cubic In<sub>2</sub>O<sub>3</sub>, fluorine-fluorine pair (F<sub>O</sub>–F<sub>i</sub>), charge +1, spin 1/2, about C1 symmetry, nucleus: In with 5 O at 2.10 to 2.23 Å and 1 F at 2.16 Å, 2.23 Å from the atom with the most spin by PBEsol on HSE06 geometries -> ¹¹⁵In nuclear quadrupole coupling constant 232 MHz, site spin magnetisation (Voronoi-cell integration) 0.003 electrons